DFT results

DFT (r2SCAN) predicts that a (001) slab of monoclinic Na2Li2HfO4 (space group No. 12) (18.4 Å film) has a VBM depth below vacuum of 4.35 eV.
hybrid DFT (HSE06) predicts that a (100) slab of tetragonal TaCoNi2 (space group No. 119) (7.2 Å film) (remark: doubtful: it includes the strain energy of another functional's geometry) has a surface energy σ of 3.03 J m-2.
HSE12 gives a neutral Zn vacancy in Y8IrZn2 (space group P-1) (33-atom cell) an average DOS within approximately ±0.4 eV of the Fermi level of 0.540 states/eV per atom.
r2SCAN+SOC predicts that substitutional zinc on the platinum site (4-fold site) in monoclinic Pd3Pt2NiGe3 (space group No. 6) (1 in 8) has an average DOS within approximately ±0.4 eV of the Fermi level of 0.207 states/eV per atom.
HISS gives the (100) surface of Pt5NiGeSi2 (space group I-4m2) (5.8 Å film) (remark: doubtful: the cell's symmetry or starting geometry may have kept it from a lower structure) an average DOS within approximately ±0.2 eV of the Fermi level of 0.264 states/eV per atom.
rev-vdW-DF2 predicts that an ultrathin sheet of monoclinic PtTa2S6 (space group No. 12) (2 layers) has a workfunction of 5.59 eV.
hybrid DFT (HSE06) predicts that substitutional phosphorus on the sulfur site in tetragonal Ag2MnGeS4 (space group No. 82) (1 in 16) has a theoretical width of the largest electronic gap close to EF of 1.152 eV, a theoretical HOMO-LUMO energy gap ΔEHL of 0.508 eV, a total magnetization of the cell of 1 μB and a largest local spin magnetic moment μ_spin of 4.437 μB.
DFT (PBEsol) gives substitutional tin on the aluminum site in a sheet of AlCl3 (1 in 8) a VBM depth below vacuum of 5.76 eV.
PET-MAD-S 1.6 (machine-learned potential) gives tetragonal Ti3SnC (space group No. 127) (remark: doubtful) a single-crystal elastic constant C44 of 48.45 GPa, a ν (Hill average) of 0.326, a longitudinal sound speed in the polycrystalline material of 5.971 km/s, a vt (polycrystal) of 3.031 km/s and a θD from elastic constants of 409.4 K.
DFT (r2SCAN) predicts that the (001) surface of Sc2SbSe (space group Pnma) (13.4 Å film) has a surface energy σ of 1.34 J m-2.
WC predicts that a (11-20) slab of rhombohedral V3Ru4Zn (space group No. 166) (10.5 Å film) has a workfunction of 4.54 eV.
PET-MAD-S 1.6 (machine-learned potential) predicts that triclinic PdGe3P2 (space group No. 1) has an E_f of -0.19 eV/atom.
vdW-DF-cx predicts that the (010) surface of MoRuAl4 (space group Cmmm) (12.7 Å film) has a workfunction of 3.68 eV.
hybrid DFT (HSE06) gives LaAuCuGa2 (space group P4/nmm) (remark: doubtful: it includes the strain energy of another functional's geometry) an E_f of -0.61 eV/atom.
DFT (PBEsol) gives monoclinic VRuRh4 (space group No. 10) an average DOS within approximately ±0.4 eV of the Fermi level of 1.014 states/eV per atom, a polycrystalline shear modulus in the Voigt-Reuss-Hill approximation of 163.7 GPa, a polycrystalline Young's modulus (Hill) of 413.5 GPa, a ν (Hill average) of 0.263, a longitudinal sound speed in the polycrystalline material of 6.594 km/s and a vt (polycrystal) of 3.740 km/s.
MACE-MPA-0 (machine-learned potential) gives a (10-10) slab of hexagonal La3Pd2CuAl3 (space group No. 189) (6.3 Å film) a surface energy σ of 0.95 J m-2.